Calculated properties

[harmonic transition-state theory on optB88-vdW//rev-vdW-DF2] the reaction SiI3CH2CHCH2* → SiI2CH2CHCH2* + I* on Ni/Si-terminated NiSi(111) (remark: the same calculation in rev-vdW-DF2 missed its lab check on barriers): log10 of the forward rate constant in s⁻¹ at 200 °C = 8.4, log10 of the forward rate constant in s⁻¹ at 300 °C = 9.1, log10 of the forward rate constant in s⁻¹ at 400 °C = 9.7, log10 k_b (s⁻¹ per site, unit coverages) at 300 °C = -5.5, log10 of the fraction of gas-phase collisions with the surface that lead to reaction at 300 °C = 0.0
[harmonic transition-state theory on RPBE//rev-vdW-DF2] the reaction ZrBr4* → ZrBr3* + Br* on Si-terminated ZrSi2(021) (axes c < a < b): log10 of the forward rate constant in s⁻¹ at 200 °C = 10.7, log10 of the forward rate constant in s⁻¹ at 300 °C = 11.0, log10 of the forward rate constant in s⁻¹ at 400 °C = 11.2, log10 k_b (s⁻¹ per site, unit coverages) at 300 °C = 4.4, log10 of the fraction of gas-phase collisions with the surface that lead to reaction at 300 °C = -6.8
[harmonic transition-state theory on r2SCAN+rVV10//rev-vdW-DF2] bond-breaking step RuO2* → RuO* + O* on silicon-precovered ruthenium (0001), 15.7 Si nm⁻², 1.02 nm² cell (remark: the same calculation in rev-vdW-DF2 missed its lab check on clean surfaces' barriers; the layer is metastable; no saddle was found on the path): log10 of the forward rate constant in s⁻¹ at 200 °C = 13.0, log10 of the forward rate constant in s⁻¹ at 300 °C = 13.1, log10 of the forward rate constant in s⁻¹ at 400 °C = 13.1, log10 k_b (s⁻¹ per site, unit coverages) at 300 °C = 8.2, log10 of the fraction of gas-phase collisions with the surface that lead to reaction at 300 °C = 0.0
[harmonic transition-state theory on rev-vdW-DF2] dissociation of AlH(hfac)* into AlH* and hfac* on Ir(111), hfac: hexafluoroacetylacetonate (remark: this method missed its lab check on barriers; a bond is so stretched that an adsorbate may be little more than its pieces): log10 of the forward rate constant in s⁻¹ at 200 °C = -4.0, log10 of the forward rate constant in s⁻¹ at 300 °C = -1.1, log10 of the forward rate constant in s⁻¹ at 400 °C = 1.0